- PtIr7 [Cmmm, No. 65], +1.2% isotropic strain within the (010) plane: GFN1-xTB (tight binding) energy relative to the unstrained cell 5.077 meV/atom, mean in-plane stress, positive in tension 3.412 GPa
- InGa2As3 [I-4m2], +1.2% biaxial strain in the (001) plane: GGA-PBE energy relative to the unstrained cell 1.835 meV/atom, mean in-plane stress, positive in tension 1.008 GPa
- ordered Si0.5Ge0.125Sn0.375 [Cm, No. 8], under uniaxial strain of -1% in the [100] direction: PET-MAD-S 1.6 (machine-learned potential) energy relative to the unstrained cell 0.698 meV/atom, uniaxial stress, positive in tension -0.904 GPa
- ZrLi4S3O [Cmc2_1, No. 36], under uniaxial strain of -1.6% in the [100] direction: PET-MAD-S 1.6 (machine-learned potential) energy relative to the unstrained cell 0.775 meV/atom, uniaxial stress, positive in tension -0.875 GPa
- zinc-blende BeSe [F-43m], -1.2% uniaxial strain along [111]: GGA-PBEsol energy relative to the unstrained cell 1.355 meV/atom, uniaxial stress, positive in tension -1.919 GPa
- Mn3Fe3Ga2 [Amm2], -1.5% biaxial strain in the (010) plane: SevenNet-0 (machine-learned potential) energy relative to the unstrained cell 2.862 meV/atom, mean in-plane stress, positive in tension -2.410 GPa
- AlGa2BP4 [Pm, No. 6], -1.5% isotropic strain within the (001) plane: GFN1-xTB (tight binding) energy relative to the unstrained cell 4.630 meV/atom, mean in-plane stress, positive in tension -2.579 GPa
- ZrNF [F-43m, No. 216], under uniaxial strain of +1% in the [001] direction: PET-OMat-S (machine-learned potential) energy relative to the unstrained cell 1.376 meV/atom, uniaxial stress, positive in tension 3.690 GPa